Calculated properties

Crystal	Symmetry	Case	Method	r2SCAN phonon-limited temperature coefficient of resistivity α at room temperature with any correction for spin-orbit coupling [% per K]
TlSn4Se8	R-3m	-	Ziman's formula (on r2SCAN's electron-phonon coupling, with PBEsol's spin-orbit correction)	0.347
LaThN<sub>2</sub>	R-3m, #166	-	Ziman's formula (on r2SCAN's electron-phonon coupling, with PBEsol's spin-orbit correction)	0.407
NiAs-type PtPb	-	spin-orbit: if heavy	Ziman's formula (on r2SCAN's electron-phonon coupling, with PBEsol's spin-orbit correction)	0.340
L12 TaRh3	Pm-3m	-	Ziman's formula (on r2SCAN's electron-phonon coupling, with PBEsol's spin-orbit correction)	0.371
Hf3NbC4	R-3m	-	Ziman's formula (on r2SCAN's electron-phonon coupling, with PBEsol's spin-orbit correction)	0.446
Sc<sub>3</sub>In<sub>2</sub>Te<sub>6</sub>	C2/m, #12	-	Ziman's formula (on r2SCAN's electron-phonon coupling, with PBEsol's spin-orbit correction)	0.347
ZrGeSb	P4/nmm	spin-orbit: if heavy	Ziman's formula (on r2SCAN's electron-phonon coupling, with PBEsol's spin-orbit correction)	0.363
InSn<sub>2</sub>S<sub>4</sub>	R-3m, #166	spin-orbit: if heavy	Ziman's formula (on r2SCAN's electron-phonon coupling, with PBEsol's spin-orbit correction)	0.355
LuZrN<sub>2</sub>	R-3m, #166	-	Ziman's formula (on r2SCAN's electron-phonon coupling, with PBEsol's spin-orbit correction)	0.458
Ti<sub>2</sub>TaGe<sub>2</sub>	P4/mbm, #127	-	Ziman's formula (on r2SCAN's electron-phonon coupling, with PBEsol's spin-orbit correction)	0.383
Th<sub>2</sub>Hg<sub>3</sub>Sn<sub>3</sub>	Pmmm, #47	spin-orbit: if heavy	Ziman's formula (on r2SCAN's electron-phonon coupling, with PBEsol's spin-orbit correction)	0.339
Sc<sub>5</sub>SbSe<sub>4</sub>	Immm, #71	-	Ziman's formula (on r2SCAN's electron-phonon coupling, with PBEsol's spin-orbit correction)	0.349
HfZrW<sub>4</sub>	F-43m, #216	-	Ziman's formula (on r2SCAN's electron-phonon coupling, with PBEsol's spin-orbit correction)	0.363
CaAu<sub>2</sub>Si<sub>2</sub>	I4/mmm, #139	-	Ziman's formula (on r2SCAN's electron-phonon coupling, with PBEsol's spin-orbit correction)	0.361
Zr<sub>4</sub>TlC<sub>3</sub>	P6<sub>3</sub>/mmc, #194	-	Ziman's formula (on r2SCAN's electron-phonon coupling, with PBEsol's spin-orbit correction)	0.407
Hf<sub>2</sub>ZrC<sub>2</sub>	R-3m, #166	-	Ziman's formula (on r2SCAN's electron-phonon coupling, with PBEsol's spin-orbit correction)	0.414
RhSn	P2<sub>1</sub>3, #198	-	Ziman's formula (on r2SCAN's electron-phonon coupling, with PBEsol's spin-orbit correction)	0.355
Hf<sub>4</sub>TiC<sub>5</sub>	R-3m, #166	spin-orbit: if heavy	Ziman's formula (on r2SCAN's electron-phonon coupling, with PBEsol's spin-orbit correction)	0.506
TlZr<sub>3</sub>N<sub>2</sub>	P6<sub>3</sub>/mmc, #194	-	Ziman's formula (on r2SCAN's electron-phonon coupling, with PBEsol's spin-orbit correction)	0.399
Y4ThN5	I4/m	-	Ziman's formula (on r2SCAN's electron-phonon coupling, with PBEsol's spin-orbit correction)	0.466
η-Hf<sub>3</sub>N<sub>2</sub>	R-3m, #166	spin-orbit: if heavy	Ziman's formula (on r2SCAN's electron-phonon coupling, with PBEsol's spin-orbit correction)	0.410
HfNi<sub>2</sub>B<sub>2</sub>	I4/mmm, #139	-	Ziman's formula (on r2SCAN's electron-phonon coupling, with PBEsol's spin-orbit correction)	0.451
Ta<sub>3</sub>Cu	P4/mmm, #123	spin-orbit: if heavy	Ziman's formula (on r2SCAN's electron-phonon coupling, with PBEsol's spin-orbit correction)	0.349
Y<sub>2</sub>Hf<sub>2</sub>N<sub>3</sub>	R-3m, #166	spin-orbit: if heavy	Ziman's formula (on r2SCAN's electron-phonon coupling, with PBEsol's spin-orbit correction)	0.410